Computed values

| crystal | case | method | remark | result |
|---|---|---|---|---|
| the gas-phase dissociation Mo(NtBu)H⁻ → MoH + NtBu⁻ | - | ωB97M-V//ωB97X-D3(BJ) | not checked against measurements; a ground state's spin is unsure | dissociation energy D_0 4.61 eV |
| gaseous C6H9 (SMILES [CH]1C=CCCC1) | - | ωB97M-V//ωB97X-D3(BJ) | not checked against measurements | IP_ad 6.89 eV |
| Ir–Ir pair (neutral atoms, isolated) | lowest electronic state found, the interaction energy over the bare nuclei's repulsion | scalar-relativistic r²SCAN | not checked against measurements; lacks spin-orbit coupling, which matters here | φ(r = 1.8 Å) 9.31e-06; φ(r = 2 Å) -8.03e-05; φ(r = 2.2 Å) -0.000106 |
| gaseous FeBr2(CO)4 | name: dibromotetracarbonyliron | PBE0-D3(BJ)//ωB97X-D3(BJ) | - | electronic energy difference E(quintet) − E(singlet) 0.91 eV |
| wurtzite ZnO with S on 4.17% of the anion sites | stress-free, Zn48O46S2 cell, single domain | HSE | not checked against measurements | piezoelectric stress coefficient e33 1.13 C/m²; piezoelectric stress coefficient e31 -0.54 C/m²; piezoelectric stress coefficient e15 -0.42 C/m²; e31,f -1.07 C/m² |
| the reaction Si3H8* → SiH3SiHSiH3* + H* on Si-terminated tetragonal MoSi2(112) precovered with 12.1 O per nm² | 1.24 nm² cell | rev-vdW-DF2 | this method missed its lab check on clean surfaces' barriers; the surface itself rearranges; the layer has a lower arrangement that the search missed; may include a further rebuilding of the surface | activation barrier relative to the adsorbed reactant 1.23 eV; E_TS − E(separately adsorbed products) 1.58 eV |
| pre-reactive complex for gas-phase ligand exchange between MoCl5 and Zn(C2H5)2 to form Mo(C2H5)Cl4 and Zn(C2H5)Cl | doublet | ωB97X-D3(BJ) | - | entropy relative to the separated reactants at 298 K and 1 bar -175.9 J/(mol K); Hirshfeld group charge Q of the atoms originating from the first reactant 0.17 e; integrated spin density on the atoms of reactant 1 0.99 |
| gaseous SiCl3I | name: trichloroiodosilane | ωB97M-V without VV10//ωB97X-D3(BJ) | not checked against measurements | orientationally averaged static electronic polarizability 14.6 Å3 |
| 4H-silicon carbide | Pd at the Si position (Pd_Si), 4H polytype, hexagonal (h) Si site, charge -1, 3 unpaired electrons | r²SCAN | - | Pd displacement from the ideal lattice site 0.01 angstrom |
| wurtzite-type Al0.83Sc0.17N with lutetium substituted on 12.5% of the cation sites | stress-free, one quasi-random Al34Sc8Lu6N48 cell | GGA-PBEsol | - | piezoelectrically stiffened longitudinal sound velocity along the c axis 7.59 km/s |
| Al(CH3)2 adsorbed on the Al/Ni-terminated (110) surface of NiAl precovered with Al at 12.8 nm⁻² | 0.94 nm² cell | r²SCAN+rVV10//rev-vdW-DF2 | the same calculation in rev-vdW-DF2 missed its lab check on clean surfaces; an adsorbed state may be short-lived | formation energy referenced to solid Al and gas-phase CH4 and H2 0.83 eV; change in E_ads with respect to the pristine surface (positive = less strongly bound) 0.66 eV |
| clean Mo(110) | reaction AcOH → C2H3O2* + H* (by C-H scission; AcOH = acetic acid), 1.12 nm² cell | r²SCAN+rVV10 | this method missed its lab check on barriers; the adsorbed molecule has a nearly broken bond | activation barrier from the adsorbed state 0.71 eV |
| Ca-substituted Ruddlesden-Popper Sr2TiO4 (1 Ca on Sr sites per 4 f.u.) | stress-free, space group Cm | HSE06 on r²SCAN+rVV10 geometries | not checked against measurements | calculated energy gap 3.5 eV |
| LaCl3(10-10) | reaction La(hfac)* + 2 Cl* → La vacancy + LaCl2(hfac)(g) at a top La atom (originally bonded to 8 Cl), 1.96 nm² cell | rev-vdW-DF2//r²SCAN+rVV10 | not checked against measurements | desorption energy of the volatile etch product 4.08 eV |
| bare NiSi (010) substrate (Pnma axes, b < a, c) | surface Ni atom (bonded to 4 Si, and to Ga of the adsorbate; 0.1 Å below the adsorbate-free surface's top heavy atom) beside reacted GaMe3 (split into CH3Ga (on Ni and Si) and 2 × CH3 (on Si)), coverage 0.89 per nm² | RPBE ΔSCF on r²SCAN+rVV10 geometries | its lab check passed, but had no case like this; the thin slab distorts; the surface is metastable, as it has a lower form; its calibration, in a metal, may not carry over; other products may be lower | BE(Ni 2p3/2) relative to the Fermi edge with single-line experimental calibration 853.14 eV |
| the gas-phase silylation MoF5 + Si2H6 → Mo(SiH3)F4 + SiH3F | - | CCSD(T)//ωB97X-D3(BJ) | not checked against measurements | enthalpy of reaction at 298 K -72.0 kJ mol⁻¹ |